Computed values

amorphous Ga2O3, O atom (bonded to 3 Ga at 1.87 to 1.91 Å), defect-free, melt-quenched sample 8 / LAK on r2SCAN geometries (remark: such values missed their lab check; a learned potential made the glass) / ¹⁷O quadrupolar coupling constant C_Q 5.87 MHz
amorphous InGaO_x (In/Ga = 1/5), O atom (bonded to 3 Ga; 2.97 Å from the defect) at interstitial H (charge -1; as a hydroxyl; nearest metals Ga at 2.2 Å, In at 2.6 Å, Ga at 2.8 Å, Ga at 2.8 Å and Ga at 3.1 Å) / DFT (r2SCAN) (remark: not checked against measurements; a learned potential made the glass; metals trap two of the electrons, and in HSE06 such forms are almost never as stable as charge +1; includes a lasting rearrangement of the glass; without the cell's charged background, about 0.2 eV higher per unit of positive charge; with the core hole its sign may differ) / initial-state contribution to the O 1s binding energy shift from the average over O atoms in the defect-free film -0.10 eV / initial-state O 1s core-level binding energy shift relative to the same atom in the defect-free structure -0.63 eV
hexagonal B2Hf in P6/mmm, #191, O diffusing interstitially, along the [001] axis of maximum diffusivity / PBEsol + harmonic transition-state theory on rescaled r2SCAN geometries and vibrations (remark: not checked against measurements; most of the impurity would be trapped at vacancies, so a measured diffusivity would be lower) / log10 of the diffusion coefficient in m²/s at 100 °C -19.1 / log10 of the diffusion coefficient in m²/s at 400 °C -13.2 / log10 of the diffusion coefficient in m²/s at 800 °C -10.4 / activation energy for diffusion from the Arrhenius slope at 400 °C 0.98 eV / log10 D0 (D0 in m²/s, T = 400 °C) -5.8
an O vacancy near the interface of monoclinic ZrO2(001) on amorphous SiO2, 1.9 Å into the amorphous SiO2 from interface 2, at a site bonded to 2 Si / DFT (r2SCAN) (remark: one site in one model; a metastable level in HSE06; the same calculation in HSE06 missed its lab check) / trap energy above the monoclinic ZrO2 valence band, +1/0 transition 0.56 eV
reaction HCOOH* → COOH* + H* on Ru(0001) precovered with 1.3 hfac per nm², 1.59 nm² cell, hfac: hexafluoroacetylacetonate / optB88-vdW//rev-vdW-DF2 (remark: the same calculation in rev-vdW-DF2 missed its lab check on clean surfaces' barriers; any barrier to entering the layer is left out) / TS energy vs. gas-phase reactant -0.66 eV
zinc-blende ZnS in F-43m, vacancy of S, net spin 1 μB at charge -1 and 0 μB at charge -2 / HISS + one-dimensional multiphonon theory with HSE06 coupling (remark: other routes probably dominate; such values missed their lab check badly, and real capture can be far faster) / electron capture cross section by direct multiphonon emission at 300 K for the defect in charge state -1 7.3e-20 cm²
Cu2O in Pn-3m, Cl on O's site next to a vacancy of Cu, in its lowest form at each charge / DD-r2SCAN (remark: the supercell may bias an open shell's anisotropy; not checked against measurements) / lowest (most negative or least positive) strain derivative of the formation energy among defect orientations, (001) biaxial tension, charge state -1, Fermi level at the valence band maximum 11 meV/% / largest (most positive) strain derivative of the formation energy among defect orientations, (001) biaxial tension, charge state -1, Fermi level at the valence band maximum 16 meV/% / strain derivative of the defect formation energy for uniaxial stress along [110] (tensile strain positive), charge state -1, EF at the VBM, minimum over defect orientations -10 meV/% / maximum strain derivative of the defect formation energy over orientations, uniaxial tension along [110], charge state -1, Fermi level at the VBM 16 meV/%
an As vacancy near the interface of pseudomorphic Al0.25Ga0.75As on GaAs(001), 7.8 Å into the Al0.25Ga0.75As from interface 2, at a site bonded to 1 Al + 3 Ga / hybrid DFT (HSE06) (remark: one site in one model; this method missed its lab check) / thermodynamic charge transition level ε(+1/-1) referenced to the GaAs valence band maximum 0.64 eV / thermodynamic transition level (+1/-1), energy below the conduction band edge of GaAs 0.60 eV / thermodynamic charge transition level ε(+1/-1) referenced to the Al0.25Ga0.75As valence band maximum 0.78 eV / thermodynamic transition level (+1/-1), energy below the conduction band edge of Al0.25Ga0.75As 0.79 eV
the gas-phase protolysis HfH3Cl + H2 → HfH4 + HCl / ωB97X-D3(BJ) / r(Hf–H) for the bond formed in the first product 1.85 Å / Mayer bond index for the Hf-H bond formed in the first product 0.96 / Hf Hirshfeld charge (first product) 0.76 e / H-Cl bond length in the second product (bond formed by the reaction) 1.28 Å / BO_Mayer(H–Cl) of the new bond in product 2 0.99
IrAl3 in P63/mmc, Na3As-type structure, in shear on (0001) along [-12-10], other stresses relaxed / DFT (r2SCAN) (remark: past the first instability in r2SCAN) / length of the most stretched Ir–Al bond at 21% shear strain 3.129 Å / length of the most stretched Ir–Al bond at 24.5% shear strain 3.206 Å / length of the most stretched Ir–Al bond at 28% shear strain 3.285 Å / length of the most stretched Ir–Al bond at 31.5% shear strain 3.372 Å / length of the most stretched Ir–Al bond at 35% shear strain 3.473 Å
clean Rh(111), band of the C-C stretch of CH3 bonded to C (2 modes per cell) at the reacting site after the step ZnEt2 → ZnEt* + Et*, cell covering 1.0 square nanometres / DFT (PBEsol) (remark: the product may have lower forms) / ⟨d⟩ of the stretching bonds 1.511 Å
cubic RuSi in Pm-3m, #221, under hydrostatic tension / DFT (r2SCAN) (remark: past the first instability in r2SCAN) / effective elastic constant of the slowest sound wave at a mean linear strain of 6% 8.6 GPa / effective elastic constant of the slowest sound wave at a mean linear strain of 8% -5.2 GPa / effective elastic constant of the slowest sound wave at a mean linear strain of 12% -26.2 GPa